Compound  Symmetry  Functional  net spin moment [μB/atom]
Mg2Ru5Sn2Sb  C2/m  r2SCAN meta-GGA  0.00
BaB2O4  Pbcn  r2SCAN meta-GGA  0.00